Crystal  System  Method  Remark  Result
W(110) (clean surface)  tetrakis(dimethylamido)hafnium adsorbed on a full inhibitor layer of octylphosphonic acid (bound by OctPO3H2 → PC8H18O3* + ½ H2; 5.4 per nm²), less one molecule per cell,, 1.48 nm² of surface per supercell  rev-vdW-DF2//r2SCAN+rVV10  not checked against measurements; the reference layer relaxed to a lower form  molecular adsorption energy (negative if bound) -0.48 eV
a-SiO2 with an OH site density of 4.1 sites/nm²  reaction O-H* + HfCl4 → O-HfCl3* + HCl at a full inhibitor layer of (dimethylamino)dimethyl(3,3,3-trifluoropropyl)silane (bound by SiMe2(C2H4CF3)(NMe2) + H* → SiC5H10F3* + C2H7N; 2.1 per nm²), less one molecule per cell,, 1.45 nm² of surface per supercell  rev-vdW-DF2//r2SCAN+rVV10  not checked against measurements; one patch of a glass that a learned potential made; the slab has a lower form  transition-state energy relative to the separated reactants -0.18 eV; E_a from the adsorbed state 0.53 eV; shift of the transition-state energy by the inhibitor, inhibited less uninhibited surface, each at its best site 0.28 eV; reaction energy to the adsorbed products, relative to the separated reactants -0.53 eV; ΔE, separated reactants → separated products -0.18 eV